First-principles data

Q: What does HISS give for an O vacancy with added Cl near the interface of amorphous Al2O3 on amorphous SiO2 (1.2 Å into the amorphous Al2O3 from interface 1) (remark: one site in one model; shallow levels aren't counted; includes a wider rearrangement of the stack)?
A: The stable charge state at the VBM of amorphous Al$_2$O$_3$ is 1 e and the most stable charge state when E$_F$ lies at the CBM of a-Al$_2$O$_3$ is -1 e.